[HSE06+SOC] CsCl-type BaS, electrons as charge carriers: Seebeck coefficient S at room temperature and doping concentration 1e+18 cm⁻³ = -468 μV/K, Seebeck coefficient S at room temperature and doping concentration 1e+19 cm⁻³ = -272 μV/K, Seebeck coefficient S at room temperature and doping concentration 1e+20 cm⁻³ = -104 μV/K, Seebeck coefficient S at room temperature and doping concentration 1e+21 cm⁻³ = -27 μV/K
[r2SCAN+rVV10] CsSnS3 in P-1, at 300 K: median mean free path of heat carriers = 18 nm, median speed of heat-carrying phonons = 1.8 km/s, median phonon scattering time for heat-carrying modes = 9.5 ps
[HSE06+SOC] RbIn3Cr2O8(OH)6 in R-3m, hole-type charge carriers: Seebeck coefficient S at T = 600 K and doping concentration 1e+18 cm⁻³ = 641 μV/K, Seebeck coefficient S at T = 600 K and doping concentration 1e+19 cm⁻³ = 442 μV/K, Seebeck coefficient S at T = 600 K and doping concentration 1e+20 cm⁻³ = 246 μV/K, Seebeck coefficient S at T = 600 K and doping concentration 1e+21 cm⁻³ = 73 μV/K
[r2SCAN meta-GGA] BeIn2S4 in I-42m, temperature: 300 K: κL along a = 11 W m⁻¹ K⁻¹, κL along b = 11 W m⁻¹ K⁻¹, lattice thermal conductivity along the c axis = 11 W m⁻¹ K⁻¹
[r2SCAN+rVV10] LaHBr2 in P63/mmc: rms thermal displacement of La atoms parallel to c at 298 K = 0.134 Å, root-mean-square displacement of lanthanum perpendicular to the c axis at 298 K = 0.082 Å, rms thermal displacement of H atoms parallel to c at 298 K = 0.194 Å, root-mean-square displacement of hydrogen perpendicular to the c axis at 298 K = 0.144 Å, rms thermal displacement of Br atoms parallel to c at 298 K = 0.123 Å, root-mean-square displacement of bromine perpendicular to the c axis at 298 K = 0.122 Å
[r2SCAN meta-GGA] Pr2ThS5 in Pnma, at 300 K: κL along a = 2.1 W m⁻¹ K⁻¹, κL along b = 2.7 W m⁻¹ K⁻¹, lattice thermal conductivity along the c axis = 2.4 W m⁻¹ K⁻¹
[r2SCAN meta-GGA] BaAu2(SO4)4 in C2/m: static k value = 5.5
[r2SCAN+rVV10] Zn2In2S5 in P63mc, temperature: 300 K: median group velocity of heat-carrying phonons along the direction of lowest thermal conductivity = 1.9 km/s, median lifetime of heat-carrying phonons along the direction of lowest thermal conductivity = 73 ps
[HSE06 hybrid DFT] CaFeF5 in P21/c: high-frequency dielectric constant = 2.19, refractive index (RI) = 1.48, Δn = 0.012, normal-incidence reflectance below the band gap = 0.038, electronic polarisability = 6.76 Å³ per formula unit
[r2SCAN and r2SCAN+rVV10] BeCN2 in Cm (remark: signs depend on the cell's orientation): linear EO (Pockels) coefficient r42 = -4.94 pm/V, linear EO (Pockels) coefficient r23 = -4.19 pm/V, linear EO (Pockels) coefficient r33 = 3.23 pm/V, linear EO (Pockels) coefficient r11 = -2.62 pm/V, linear EO (Pockels) coefficient r62 = 1.76 pm/V, linear EO (Pockels) coefficient r21 = 1.11 pm/V
[r2SCAN meta-GGA] pyrochlore Y2Pt2O7: mean energy of the longitudinal polar phonons = 45 meV
[r2SCAN+rVV10] Zn(N3)2 in P21/c: theoretical electronic band gap = 3.85 eV